Calculated properties

WGe [P213], (001) surface, 5.0 Å film
functional: DFT-r2SCAN
vacuum work function: 4.60 eV

(112̄0) rhombohedral Bi surface [R3̄m], 13.7 Å film
functional: DFT-PBE
vacuum work function: 4.04 eV
expt.: Bi (R-3m): work function = 4.32 eV (photoelectric)

Ti4CN [I-4m2], (100) surface, 6.2 Å film
functional: DFT (LDA)
vacuum work function: 3.64 eV

(100) TaTe₄ surface [P4/mcc], 13.0 Å film
functional: optB88-vdW
vacuum work function: 4.89 eV